Calculated properties

| crystal | space group | system | theory | remark | surface energy [J/m^2] |
|---|---|---|---|---|---|
| (100)-oriented Zr<sub>5</sub>Cu<sub>2</sub>Al surface | I4/mmm | film thickness 10.7 Å | HSEsol | doubtful: it includes the strain energy of another functional's geometry | 1.83 |